Computed values

formula & symmetry & system & method & remark & result & experimental value \\
\hline
Cs4HFI2 & Cmmm, #65 & - & SCAN & doubtful & harmonic mean of the directional hole effective masses 6.293 m₀ & - \\
SrPbHfTiO6 & I-4 & - & LDA+U & doubtful & harmonic mean of the directional hole effective masses 1.152 m₀ & - \\
3R-molybdenum diselenide & R3m, no. 160 & isolated sheet, 3 layers & PBE+D3(BJ) & - & harmonic mean of the directional hole effective masses 0.952 m₀ & - \\
ordered PbSe$_{0.625}$S$_{0.375}$ & - & isolated sheet & optB88-vdW & - & harmonic mean of the directional hole effective masses 0.167 m₀ & - \\
rock-salt barium telluride & Fm$\bar{3}$m, no. 225 & - & GLLB-SC & - & harmonic mean of the directional hole effective masses 0.431 m₀ & - \\
Al$_6$P$_5$N & P31m, no. 157 & - & PBEsol+D3 & - & harmonic mean of the directional hole effective masses 0.421 m₀ & - \\
ordered In$_{0.5}$Ga$_{0.5}$S$_{0.5}$Se$_{0.5}$ & R3m, no. 160 & - & PBE+D3(BJ) & - & harmonic mean of the directional hole effective masses 0.215 m₀ & - \\
ordered GeS$_{0.5}$Se$_{0.5}$ & Pmc2$_1$, no. 26 & isolated sheet, 1 layer & PBEsol & - & harmonic mean of the directional hole effective masses 0.290 m₀ & - \\
BaSrTiSnO$_6$ & Pmm2, no. 25 & - & PBE & doubtful & harmonic mean of the directional hole effective masses 1.082 m₀ & - \\
CdMgZn2Se2Te2 & Cmm2 & - & PBEsol & - & harmonic mean of the directional hole effective masses 0.215 m₀ & - \\
ordered Sn$_{0.5}$Si$_{0.5}$O$_2$ & C222$_1$, no. 20 & - & PBEsol & - & harmonic mean of the directional hole effective masses 3.972 m₀ & - \\
MoTeSe & C2/m & sheet, 2 layers & rev-vdW-DF2 & - & harmonic mean of the directional hole effective masses 2.718 m₀ & - \\
Hf$_2$NiPtGe$_2$ & P$\bar{4}$m2, no. 115 & - & r2SCAN & - & harmonic mean of the directional hole effective masses 0.428 m₀ & - \\
ordered W$_{0.5}$Mo$_{0.5}$SeTe & - & isolated sheet & revPBE & - & harmonic mean of the directional hole effective masses 0.622 m₀ & - \\
BaSrIn$_2$O$_5$ & Cm, no. 8 & - & PBE & doubtful & harmonic mean of the directional hole effective masses 0.796 m₀ & - \\
Cs2Na2SiO4 & P-1 & - & PBEsol & doubtful & harmonic mean of the directional hole effective masses 6.914 m₀ & - \\
Al$_4$InGaTe$_2$Se$_4$ & - & isolated sheet & PBEsol & - & harmonic mean of the directional hole effective masses 0.241 m₀; mixing energy relative to isostructural In$_5$GaTe$_2$Se$_4$ and Al$_5$GaTe$_2$Se$_4$ sheets 0.227 meV atom⁻¹ & - \\
zinc silicon nitride & R3m, no. 160 & - & PBEsol & - & harmonic mean of the directional hole effective masses 0.567 m₀; isotropic shear modulus μ (Hill approximation) 92.97 GPa; polycrystalline Young's modulus (Hill) 239.0 GPa; elastic stiffness constant C$_{11}$ 334.8 GPa; elastic stiffness constant C$_{12}$ 121.9 GPa & - \\
Al2AsSb & P3m1 & - & PBE & - & harmonic mean of the directional hole effective masses 0.225 m₀ & - \\
Bi8O8TeSe3 & C2/m & - & PBEsol & doubtful: the gap is so narrow that the bands may be inverted & harmonic mean of the directional hole effective masses 0.426 m₀ & - \\
ordered Sc$_{0.6}$Al$_{0.4}$N & C2/m, no. 12 & - & PBE & - & harmonic mean of the directional hole effective masses 0.427 m₀ & - \\
Na$_2$CoSnO$_4$ & C2/m, no. 12 & - & PBE & doubtful & harmonic mean of the directional hole effective masses 5.339 m₀ & - \\
rhombohedral molybdenum disulfide & - & isolated sheet, 3 layers & PBEsol & - & harmonic mean of the directional hole effective masses 0.849 m₀ & - \\
Cd4SeS2Te & Pmm2 & - & PBEsol & doubtful & harmonic mean of the directional hole effective masses 0.177 m₀ & - \\
ordered Si$_{1.5}$Ge$_{1.5}$N$_4$ & C2, no. 5 & - & PBEsol & doubtful & harmonic mean of the directional hole effective masses 1.400 m₀ & - \\
Zn$_2$PI & R3m, no. 160 & - & PBE+D3 & - & harmonic mean of the directional hole effective masses 0.231 m₀ & - \\
SnGeCSiO8 & Imm2 & - & PBE & - & harmonic mean of the directional hole effective masses 2.868 m₀ & - \\
BaSrH$_3$NSe$_6$ & P$\bar{6}$2c, no. 190 & - & LAK & doubtful: the gap is so narrow that the bands may be inverted & harmonic mean of the directional hole effective masses 0.978 m₀ & - \\
HfSn$_4$S$_{10}$ & C2/m, no. 12 & - & PBE+D3(BJ) & - & harmonic mean of the directional hole effective masses 0.504 m₀ & - \\
matlockite-type SrFI & - & - & LDA & - & harmonic mean of the directional hole effective masses 0.825 m₀ & - \\
cadmium indium sulfide & I$\bar{4}$, no. 82 & - & rSCAN & - & harmonic mean of the directional hole effective masses 0.500 m₀ & CdIn2S4 (Fd-3m): hole mass 0.3 m_e \\
LiZnP & F-43m & - & PBEsol+D3(BJ) & - & harmonic mean of the directional hole effective masses 0.222 m₀ & - \\